DFT results

- CsLuS2 in R-3m: PBEsol conduction-band effective mass 0.42 m_e
- ordered CdSn0.5Ge0.5O3 in No. 146, +2.4% biaxial strain in the (0001) plane, other dimensions held: LDA conduction-band effective mass 0.11 m_e
- In2Zn2CdO6 in No. 160, -0.8% biaxial strain in the (11-20) plane: PBE conduction-band effective mass 0.13 m_e
- ordered TiPtGe0.5Si0.5 in No. 160, -0.8% biaxial strain in the (0001) plane: PBE conduction-band effective mass 0.56 m_e
- BaSrHf2O6 in R3m: PBE (remark: doubtful) conduction-band effective mass 0.48 m_e
- Ti3SrBa2O9 in No. 99, -2.4% biaxial strain in the (001) plane, other dimensions held: revPBE conduction-band effective mass 0.61 m_e
- Bi2Cd3S2Cl8 in No. 12: LDA conduction-band effective mass 0.69 m_e
- Zn2HfSnO6 in R3: PBE conduction-band effective mass 0.28 m_e
- ordered Sr0.5Ca0.5TiO3 in No. 121, +3% shear strain between [100] and [001]: PBEsol conduction-band effective mass 0.78 m_e
- ordered Si2.5Ge0.5N4 in No. 6: GFN1-xTB (tight binding) conduction-band effective mass 0.89 m_e
- ordered PbS0.5Se0.5, 2D form, +1% biaxial strain in its plane: PBE conduction-band effective mass 0.17 m_e
- ordered SrZr0.5Ti0.5O3 in No. 127: PBE+U conduction-band effective mass 0.74 m_e